Computed values

With r2SCAN, we obtain for Ta2O5 (Cmcm) (at 600 K) a lattice thermal conductivity (a) of 5.6 W/(m K), a lattice thermal conductivity (b) of 2.4 W/(m K) and a lattice thermal conductivity (c) of 2.4 W/(m K).
With r2SCAN, we obtain for Pb₂Rh₃Se₂ (R-3m, #166) a states at Fermi level with spin-orbit coupling of 0.43 per eV per atom.
Calculations on mobile holes (h⁺) in Sn₄Sr₄O₁₁ (P1, #1) with HSE06 with spin–orbit coupling yield a Seebeck coefficient at 600 K (doping 1e+18 per cm³) of 604 μV/K, a Seebeck coefficient at 600 K (doping 1e+19 per cm³) of 406 μV/K, a Seebeck coefficient at 600 K (doping 1e+20 per cm³) of 210 μV/K and a Seebeck coefficient at 600 K (doping 1e+21 per cm³) of 47 μV/K.
With r2SCAN, we obtain for SrHfV2O8 (C2/m) an energy above hull of 1 meV/atom, a cohesive energy of 6.43 eV/atom, a density of 4.48 g/cm³ and a formation energy with spin-orbit coupling of -3.079 eV/atom.